{"formula": "initially bare α-Al2O3(1-102), after adsorbing 0.8 HBr per nm²", "case": "1.22 nm² cell", "xc": "r²SCAN+rVV10", "highest occupied level of the slab's upper half (relative to vacuum) [eV]": -6.98, "lowest unoccupied level of the slab's upper half (relative to vacuum) [eV]": -2.10}
{"formula": "initially bare Si(111)-(2×2) adatom–rest-atom surface after adsorption of 5.9 HBr per nm²", "case": "1.53 nm² surface cell", "xc": "r²SCAN+rVV10", "remark": "a rebuilt layer, which a real surface needn't reach; this method missed its lab check on level shifts", "highest occupied level of the slab's upper half (relative to vacuum) [eV]": -5.60, "lowest unoccupied level of the slab's upper half (relative to vacuum) [eV]": -4.33}